DFT results

With r2SCAN, we obtain for Cr5S8 [#12] a ΔH_f of -0.97 eV/atom. Calculations on Cr3CaRbCs3Br6Cl6 [#148] with r2SCAN+rVV10 yield a ΔH_f of -1.86 eV/atom. With r2SCAN, we obtain for Ga2MgGeN4 [#36] a ΔH_f of -0.69 eV/atom. Calculations on Ga2CdO2 [#14] with r2SCAN yield a ΔH_f of -1.39 eV/atom. With r2SCAN+U+rVV10, we obtain for SnCr2O5 [#14] a ΔH_f of -2.22 eV/atom. With r2SCAN, we obtain for Rb10MoAs14O2S2I2 [P1] a ΔH_f of -0.89 eV/atom. Calculations on UAgSmO5 [#2] with r2SCAN yield a ΔH_f of -2.85 eV/atom. With vdW-DF3-opt2, we obtain for Sb2Te2S [#62] a ΔH_f of -0.13 eV/atom. Calculations on Al4Ru3O12 [P21/c] with r2SCAN yield a ΔH_f of -2.28 eV/atom. With r2SCAN, we obtain for Ga6FeLa2 [#225] a ΔH_f of -0.56 eV/atom. Calculations on Sc3Nb2Fe8Zn2 [I-4] with r2SCAN yield a ΔH_f of -0.08 eV/atom. Calculations on NbMn2Ga5 [P4/mmm] with r2SCAN yield a ΔH_f of -0.25 eV/atom.